First-principles data

We ran DFT (r2SCAN) on AgGaC4N4 (P-43m) and found that its density is 1.988 g/cm³, its mean distance to the nearest neighbour is 1.341 Å, its lattice constant a is 6.173 Å and its mean distance from the Ga site to its 4 nearest neighbours is 1.954 Å.

We ran PET-OMat-S (machine-learned potential) on VAuGa2 (P4/mmm) (remark: without LO-TO splitting) and found that its top optical phonon is 272 cm-1.

We ran SevenNet-l3i5 (machine-learned potential) on TiAl3-type VPd<sub>3</sub> ([100], [001] shear strain component = +4.5%) and found that its lowest optical phonon at the zone centre (negative if imaginary) is 105.8 cm⁻¹.

We ran DFT (PBEsol) on SnGe<sub>3</sub>C<sub>2</sub> (P3m1, no. 156) (P = 7.5 GPa) (remark: without LO-TO splitting) and found that its top optical phonon is 687 cm-1.

When SrMg5 (F-43m) is calculated with DFT (PBEsol) (remark: without LO-TO splitting), the top optical phonon is 306 cm-1.

When In3BN4 (P-43m) is calculated with DFT (PBEsol), the volume is 12.4 Å³/atom.

We ran TPSSh on Cu<sub>2</sub>ZnGeTe<sub>2</sub>Se<sub>2</sub> (P1, no. 1) and found that its volume is 24.4 Å³/atom.

We ran LAK on BeOsGe (I4mm, no. 107) and found that its mean electron mass is 0.48 m_e.